{"formula": "beta-Ga2O3", "sg": "C2/m, no. 12", "case": "substitutional copper impurity at the gallium site (Cu(Ga)), charge +1, spin 3/2, on the Ga site with 6 O at a mean 2.00 Å, about Cs symmetry, nucleus: Cu with 6 O at 1.94 to 2.03 Å, part of the defect and with the most spin", "xc": "PBEsol on HSE06 geometries", "remark": "transition-metal guests' couplings missed their lab check; not a gapped ground state in this method; the orbital term is left out, and may be large", "anisotropic part (A∥ − A_iso)/2 of the ⁶³Cu hyperfine interaction [MHz]": -7.57}
{"formula": "α-quartz SiO2", "sg": "P3221", "case": "Al on Si's site next to interstitial Cu, charge +1, spin 1/2, about C1 symmetry, nucleus: Cu with 3 O at 1.86 to 1.99 Å, part of the defect and with the most spin", "xc": "PBEsol on HSE06 geometries", "remark": "transition-metal guests' couplings missed their lab check; the orbital term is left out, and may be large", "anisotropic part (A∥ − A_iso)/2 of the ⁶³Cu hyperfine interaction [MHz]": -209}